With DFT-r2SCAN, we obtain for InGaS₂ (space group P4/mmm) (remark: doubtful) a Fermi-surface average of v_F of 8.385 10⁵ m/s.